scission of surface-bound CH3C(CH)CH2 into surface-bound CH3CCH2 and CH on the N/Ti termination of TiN(100); rev-vdW-DF2 (remark: not checked against measurements); reaction energy (each species adsorbed separately): 1.12 eV